DFT results

isolated Cu adatom on Co(0001) with 25% Ru in the top layer
functional: RPBE
remark: the same calculation in r2SCAN+rVV10 missed its lab check on metal adatoms; the added element's arrangement is assumed
atomic adsorption energy with respect to the isolated atom (negative means binding): -2.596 eV

single Mo atom adsorbed on W(211)
functional: RPBE
remark: the same calculation in r2SCAN+rVV10 missed its lab check on metal adatoms
atomic adsorption energy with respect to the isolated atom (negative means binding): -5.333 eV

lone Zn adatom on H/Si(111) with every first-layer Si atom bearing one H
functional: HSE06+D3(BJ)//r2SCAN+rVV10
remark: the same calculation in r2SCAN+rVV10 missed its lab check on metal adatoms
atomic adsorption energy with respect to the isolated atom (negative means binding): -0.253 eV

isolated Ru adatom on Cu(100) with 25% Ga in the top layer
functional: RPBE
remark: the same calculation in r2SCAN+rVV10 missed its lab check on metal adatoms; the added element's arrangement is assumed
atomic adsorption energy with respect to the isolated atom (negative means binding): -3.455 eV

lone Rh adatom on an Pt-doped Rh(111) surface (1/4 of top-layer sites substituted)
functional: PBEsol
remark: the same calculation in r2SCAN+rVV10 missed its lab check on metal adatoms; functionals disagree on its spin; the added element's arrangement is assumed
atomic adsorption energy with respect to the isolated atom (negative means binding): -4.880 eV

individual Ti adatom on the Ru(0001) slab with all fcc sites occupied by H atoms
functional: RPBE
remark: the same calculation in r2SCAN+rVV10 missed its lab check on metal adatoms
atomic adsorption energy with respect to the isolated atom (negative means binding): -4.655 eV

single Cr atom adsorbed on Mo(110)
functional: PBEsol
remark: the same calculation in r2SCAN+rVV10 missed its lab check on metal adatoms; functionals disagree on its spin
atomic adsorption energy with respect to the isolated atom (negative means binding): -3.441 eV

single Mo adatom on clean RuAl(110)
functional: r2SCAN+rVV10
remark: this method missed its lab check on metal adatoms; the slab's magnetism may be an artefact
atomic adsorption energy with respect to the isolated atom (negative means binding): -4.520 eV